{"compound": "alpha-cristobalite SiO2 (101) surface carrying 4.9 × 10¹⁴ single silanols/cm²", "system": "band of the O-H stretch of hydrogen-bonded OH bonded to Hf and Si (one mode per cell) at the reacting site after the step O-HfCl3* + H2 → O-HfHCl2* + HCl (earlier: HfCl4 binds at O-H and loses Cl as HCl), slab model with a cell area of 1.6 nm²", "method": "r2SCAN+rVV10", "remark": "not checked against measurements; the product may have lower forms", "per-cell infrared absorption intensity for light polarized normal to the surface [km/mol]": 0.6}
{"compound": "H/Si(110) (H-capped everywhere but the reacting site)", "system": "band of the rock of CH3 bonded to Ge (2 modes per cell) at the reacting site before the step CH3* + H* → CH4(g) (at two bonded surface atoms (Ge-CH3 and Ge-H)), slab model with a cell area of 1.3 nm²", "method": "rev-vdW-DF2", "remark": "not checked against measurements", "per-cell infrared absorption intensity for light polarized normal to the surface [km/mol]": 0.0}